Compound & Symmetry & Functional & Bulk modulus [GPa] \\
\hline
Ag2 F4 Zn1 & I$\bar{4}$ & SevenNet-0 (machine-learned potential) & 17 \\